Calculated properties

Compound & System & Functional & Remark & Zn 1s binding energy shift without final-state effects, relative to the Zn average in the defect-free film [eV] & ΔE_B(Zn 1s, initial state) with respect to the same site in the defect-free cell [eV] \\
\hline
low-density a-InGaZnO4 model with ρ = 5.53 g·cm⁻³ & Zn atom (bonded to 4 O; 3.01 Å from the defect) at interstitial H (charge -1; as H on metal; nearest metals Zn at 1.7 Å, Zn at 1.9 Å, Zn at 2.1 Å, Ga at 2.7 Å and Zn at 2.7 Å) & DFT-r2SCAN & not checked against measurements; a learned potential made the glass; usually not the lowest form at this charge; without the cell's charged background, about 0.2 eV higher per unit of positive charge; with the core hole its sign may differ & -0.06 & -0.05 \\
In-Ga-Zn oxide (amorphous, 3:2:1 metal atomic ratio) & Zn atom (neighbours O at 1.88, 1.95, 2.01 and 2.28 Å; nearest metal Ga at 2.87 Å; 2.53 Å from the defect) at an O vacancy (charge +2; the missing O was bonded to 2 In, 1 Ga and 1 Zn; nearest metals Zn at 2.5 Å, In at 2.8 Å, Ga at 2.8 Å, In at 3.3 Å and In at 3.5 Å) & DFT-r2SCAN & not checked against measurements; a learned potential made the glass; includes a lasting rearrangement of the glass; without the cell's charged background, about 0.2 eV higher per unit of positive charge; with the core hole its sign may differ & 0.83 & 0.57 \\
amorphous In-Ga-Zn oxide (In:Ga:Zn = 5:1:6) & Zn atom (bonded to 4 O; 3.81 Å from the defect) at an O vacancy (charge +2; the missing O was bonded to 4 In; nearest metals In at 1.7 Å, In at 2.1 Å, In at 2.3 Å, In at 2.5 Å and Zn at 3.2 Å) & DFT-r2SCAN & not checked against measurements; a learned potential made the glass; includes a lasting rearrangement of the glass; without the cell's charged background, about 0.2 eV higher per unit of positive charge; with the core hole its sign may differ & 0.08 & 0.11 \\
In-Ga-Zn oxide (amorphous, 1:3:6 metal atomic ratio) & Zn atom (bonded to 3 O; 2.52 Å from the defect) at interstitial H (charge -1; as a hydroxyl; nearest metals Zn at 2.4 Å, Zn at 2.5 Å, Ga at 2.8 Å, Ga at 2.9 Å and Zn at 2.9 Å) & DFT-r2SCAN & not checked against measurements; a learned potential made the glass; it may ionize in a larger cell; metals trap two of the electrons, and in HSE06 such forms are almost never as stable as charge +1; without the cell's charged background, about 0.2 eV higher per unit of positive charge; with the core hole its sign may differ & 0.26 & -0.46 \\